Task: estimate the r2SCAN ΔSCF on r2SCAN+rVV10 geometries result for an N atom (bonded to 2 C and Hf, and to Si of the surface) of intact adsorbed HfCp(NMe2)3 on F-terminated amorphous SiO₂ (4.1 F nm⁻²) (coverage 0.69 per nm²) (remark: its lab check passed, but had no case like this; one small patch, and a learned potential made the glass; the surface is metastable, as it has a lower form).
Answer: N 1s core ionization energy (relative to the vacuum level of the surface with no adsorbate, calibrated using one experimental peak) 404.97 eV

Q: What does HSE06 ΔSCF on r2SCAN+rVV10 geometries give for an N atom (bonded to 2 C and Si, and to Hf of the surface) of intact adsorbed SiH2(NMe2)2 on non-crystalline HfO₂ carrying 6.7 OH per nm² of surface (coverage 0.84 per nm²) (remark: its lab check passed, but had no case like this; one small patch, and a learned potential made the glass)?
A: The N 1s core ionization energy (relative to the vacuum level of the surface with no adsorbate, calibrated using one experimental peak) is 403.61 eV.

Q: What does HSE06 ΔSCF on r2SCAN+rVV10 geometries give for a surface N atom (bonded to 2 Si, and to N of the adsorbate; 0.3 Å below the adsorbate-free surface's top heavy atom) beside intact adsorbed N2O on bare β-Si3N4(0001) (coverage 0.67 per nm²) (remark: its lab check passed, but had no case like this; the surface is metastable, as it has a lower form)?
A: The N 1s core ionization energy (relative to the vacuum level of the surface with no adsorbate, calibrated using one experimental peak) is 404.93 eV and the N 1s relative binding energy (substrate line set to zero) is 2.27 eV.

Task: estimate the PBEsol ΔSCF on r2SCAN+rVV10 geometries result for an N atom (bonded to 2 C and Ti; one of 2 alike) of intact adsorbed Ti(NMe2)4 on bare m-ZrO₂(1̄11) surface (coverage 0.75 per nm²) (remark: its lab check passed, but had no case like this).
Answer: N 1s core ionization energy (relative to the vacuum level of the surface with no adsorbate, calibrated using one experimental peak) 402.67 eV

Q: What does PBEsol ΔSCF on r2SCAN+rVV10 geometries give for an N atom (bonded to 2 C and Sn; N-C 1.44 to 1.45 Å, N-Sn 2.03 Å; one of 2 alike) of intact adsorbed Sn(NMe2)4 on clean TiN(100) (coverage 0.86 per nm²) (remark: its lab check passed, but had no case like this; at best metastable, as a reacted form is lower; the hole is probably overscreened in this small cell)?
A: The N 1s binding energy (referenced to the Fermi level, calibrated to one measured line) is 399.20 eV and the N 1s relative binding energy (substrate line set to zero) is 1.76 eV.

Task: estimate the r2SCAN ΔSCF on r2SCAN+rVV10 geometries result for an N atom (in C12H31MoN4; bonded to C and Mo; one of 2 alike) of reacted Mo(NtBu)2(NMe2)2 (turned into C12H31MoN4 (with H from the slab, on O)) on amorphous Al2O3 with 7.2 OH per nm² (coverage 0.45 per nm²) (remark: its lab check passed, but had no case like this; one small patch, and a learned potential made the glass; the surface is metastable, as it has a lower form; other products may be lower).
Answer: N 1s core ionization energy (relative to the vacuum level of the surface with no adsorbate, calibrated using one experimental peak) 402.75 eV

Task: estimate the PBEsol ΔSCF on r2SCAN+rVV10 geometries result for an N atom (bonded to 2 C and Ta; N-C 1.45 to 1.46 Å, N-Ta 2.05 Å) of intact adsorbed Ta(NMe2)5 on clean NiSi(010) (Pnma setting, b the shortest axis) (coverage 0.44 per nm²) (remark: its lab check passed, but had no case like this; the thin slab distorts; the surface is metastable, as it has a lower form; at best metastable, as a reacted form is lower; a charge-transfer final state, so the main line may lie higher).
Answer: N 1s binding energy (referenced to the Fermi level, calibrated to one measured line) 398.96 eV

Task: estimate the PBEsol ΔSCF on r2SCAN+rVV10 geometries result for an N atom (in N2, which has no bond to the surface; bonded to N; one of 2 alike) of reacted N2O (split into N2 (with no bond to the surface) and O (on Si)) on bare Si₀.₅Ge₀.₅(100) in the p(2×2) buckled-dimer reconstruction (coverage 0.82 per nm²) (remark: one random arrangement of the alloy; other products may be lower; less sure, as electrons probably drifted into a level that the hole pulls down; a charge-transfer final state, so the main line may lie higher).
Answer: N 1s core ionization energy (relative to the vacuum level of the surface with no adsorbate, calibrated using one experimental peak) 405.72 eV

Q: What does PBEsol ΔSCF on r2SCAN+rVV10 geometries give for an N atom (in C2H6N; bonded to 2 C, and to Si of the surface) of reacted Ta(NMe2)5 (split into C8H24FN4Ta (with F from the slab, with no bond to the surface) and C2H6N (on Si)) on Si(100)-(2×1):F with F–Si–Si–F dimers (coverage 0.85 per nm²) (remark: its lab check passed, but had no case like this; other products may be lower)?
A: The N 1s core ionization energy (relative to the vacuum level of the surface with no adsorbate, calibrated using one experimental peak) is 404.13 eV.

Q: What does r2SCAN ΔSCF on r2SCAN+rVV10 geometries give for an N atom (bonded to 2 C and Al) of intact adsorbed Al(NMe2)3 on uncovered (111) face of iridium (coverage 0.98 per nm²) (remark: its lab check passed, but had no case like this)?
A: The N 1s binding energy (referenced to the Fermi level, calibrated to one measured line) is 397.03 eV.

Q: What does PBEsol ΔSCF on r2SCAN+rVV10 geometries give for a surface N atom (bonded to 3 Ga, and to Si of the adsorbate; 0.1 Å above the adsorbate-free surface's top heavy atom; one of 2 alike) beside reacted Si2Cl6 (split into Cl4Si2 (on Ga and N) and 2 × Cl (on Ga)) on clean GaN(101̄0) (coverage 1.01 per nm²) (remark: its lab check passed, but had no case like this; other products may be lower)?
A: The N 1s core ionization energy (relative to the vacuum level of the surface with no adsorbate, calibrated using one experimental peak) is 403.05 eV and the N 1s relative binding energy (substrate line set to zero) is 0.97 eV.

Q: What does r2SCAN ΔSCF on r2SCAN+rVV10 geometries give for a surface N atom (bonded to 3 Al, and to Ti of the adsorbate; level with the adsorbate-free surface's top heavy atom) beside the adsorbed product of the step Ti(NMe2)4 → Ti(NMe2)3* + NMe2* on clean AlN(101̄0) (coverage 1.08 per nm²) (remark: its lab check passed, but had no case like this; the product may have lower forms)?
A: The N 1s core ionization energy (relative to the vacuum level of the surface with no adsorbate, calibrated using one experimental peak) is 400.87 eV, the N 1s relative binding energy (substrate line set to zero) is -0.24 eV, the initial-state part of BE(N 1s) − BE(substrate N 1s) is 0.05 eV and the final-state contribution to the N 1s core-level shift relative to the substrate peak is -0.29 eV.